Within RPA@PBEsol, MnCoRuSn (Pmmm) (remark: doubtful: it includes the strain energy of another functional's geometry) is found to have a formation energy from the elements of -0.1 eV/atom.

Within PET-OMAD-S (machine-learned potential), Cu2ZnPbS4 (I-4) (remark: metallic, and in good metals electrons carry most of the heat; the lattice part leaves out scattering by electrons, so may be too high) is found to have a Tr(κL)/3 at 300 K of 5.747 W/(m K), a phonon thermal conductivity perpendicular to the c-axis at 300 K of 6.013 W/(m K), a κph ∥ c at 300 K of 5.216 W/(m K) and a lattice thermal conductivity (κxx + κyy + κzz)/3 at 300 K with one isotope per element of 5.793 W/(m K).

ZnGeN2 (R3m) was studied in DFT (PBEsol), where its lowest optical-branch frequency at the BZ center (negative for an imaginary mode) equals 120.2 cm-1, its Tr(κL)/3 at 300 K equals 49.61 W/(m K), its phonon thermal conductivity perpendicular to the c-axis at 300 K equals 52.91 W/(m K), its κph ∥ c at 300 K equals 43.01 W/(m K) and its lattice thermal conductivity (κxx + κyy + κzz)/3 at 300 K with one isotope per element equals 57.17 W/(m K).

Within DFT (PBEsol), Zn2STe (R3m) (+1.8% shear strain between [0001] and [1-100]) is found to have a lowest optical-branch frequency at the BZ center (negative for an imaginary mode) of 34.58 cm-1.